Computed values

Task: estimate the HSE06 on r²SCAN geometries result for an In atom (bonded to 5 O; 2.74 Å from the defect) at interstitial H (charge +1; as a hydroxyl; nearest metals Zn at 2.5 Å, In at 2.7 Å, Ga at 3.2 Å, Ga at 3.4 Å and Zn at 3.5 Å) in InGaZnO$_4$ in a low-density amorphous state at 5.24 g/cm³ (remark: such values missed their lab check, which had only other elements; a learned potential made the glass).
Answer: ¹¹⁵In C_Q 308 MHz